First-principles data

Within transition-state theory on r2SCAN+rVV10, the reaction [C5H14NSi]* + HfCl4 → Cl* + [C5H14NSi]HfCl3* at a full inhibitor layer of (dimethylamino)trimethylsilane (bound by SiMe3(NMe2) → SiC5H14N* + ½ H2; 2.0 per nm²) on bare (110) face of tungsten (lateral cell area 1.48 nm², under 10 Pa of gas) (remark: not checked against measurements; from a constrained structure, not a true saddle; the top may be a constrained point on the way into the layer; with estimated vibrations) is found to have a log10 of the site-normalised net rate (s⁻¹) at 150 °C, parallel reactions not considered of -3.1, a log10 of the site-normalised net rate (s⁻¹) at 250 °C, parallel reactions not considered of -2.6 and a log10 of the site-normalised net rate (s⁻¹) at 350 °C, parallel reactions not considered of -2.3. The reaction O-H* + Ru(EtCp)2 → O-Ru(EtCp)* + EtCpH (Ru(EtCp)2 = bis(ethylcyclopentadienyl)ruthenium) at a full inhibitor layer of 2,2,6,6-tetramethyl-3,5-heptanedione (enol) (bound by Hthd + OH* → C11H19O2* + H2O; 1.4 per nm²), less one molecule per cell, on amorphous SiO$_2$ film surface with an areal OH density of 4.1/nm² (lateral cell area 1.45 nm², under 10 Pa of gas) was studied in transition-state theory on rev-vdW-DF2//r2SCAN+rVV10 (remark: not checked against measurements; one patch of a glass that a learned potential made; the product can fall back, so it assumes a further step that takes 1 s; the slab has a lower form; with estimated vibrations), where its log10 of the site-normalised net rate (s⁻¹) at 150 °C, parallel reactions not considered equals -11.6, its log10 of the site-normalised net rate (s⁻¹) at 250 °C, parallel reactions not considered equals -12.1 and its log10 of the site-normalised net rate (s⁻¹) at 350 °C, parallel reactions not considered equals -12.4.